Formula; Space group; System; Theory; Result
Sc3GeSe2; Immm; (105) surface; DFT-r2SCAN; work function 3.3 eV
tetragonal Cu2 I4 Mg1; I-42m, tetragonal; (100) face; r²SCAN+rVV10; surface energy 0.2 J/m2
orthorhombic Os1 Re1; Pmma, orthorhombic; -; DFT-r2SCAN; formation energy -0.1 eV/atom
Mg2ScSbN4; C2/c; -; DFT-HSE06; "calculated least direct gap 3.37 eV; calculated band gap with spin-orbit coupling 3.37 eV"
hexagonal Si3 Y1; P-6m2, hexagonal; -; r²SCAN+rVV10; net magnetic moment 0.0 μB/atom
Ag2GaO3; C2/m; -; DFT-r2SCAN; bulk modulus 140 GPa
tetragonal Al1 Ba3 H1 O4; I4/mcm, tetragonal; -; r²SCAN+rVV10; net magnetic moment 0.0 μB/atom
Si5O4Se6; I-4; -; DFT-r2SCAN; calculated band gap 3.1 eV
tetragonal Al2 Mg1 N4 Si1; I-42m, tetragonal; -; DFT-r2SCAN; bulk modulus 202 GPa
Ba3V6O17(O2); P1; -; DFT-r2SCAN; volume 15 Å³/atom
SiNH; Pca21; -; r²SCAN+rVV10; volume 11 Å³/atom
SrV2O(PO4)2; Pnma; -; r²SCAN+U; formation energy -2.8 eV/atom
triclinic Ag7 As8 Cu1 Hg1 O32 Sr7; P1, triclinic; -; r²SCANh; volume 15 Å³/atom
rhombohedral Mg2 Sb2 Sr6 Te5; R-3m, rhombohedral; -; DFT-HSE06; "calculated least direct gap 2.48 eV; calculated band gap with spin-orbit coupling 1.56 eV"
tetragonal Be1 Cu2 Ge1 Se4; I-42m, tetragonal; -; DFT-HSE06; "calculated least direct gap 0.78 eV; calculated band gap with spin-orbit coupling 0.63 eV"
monoclinic Cu3 Lu1 O6; C2/m, monoclinic; -; DFT-r2SCAN; calculated band gap 0.4 eV